CaCuZnTa$_{2}$N$_{5}$ in Cc, #9 by HSE06 → net magnetic moment 0.00 μB per atom